Simulation summary

Be₄TeSe₃ [Amm2, #38] / PET-MAD-S 1.6 (machine-learned potential) / formation energy referenced to the P42/mnm phases of BeSe and BeTe 30.54 meV per atom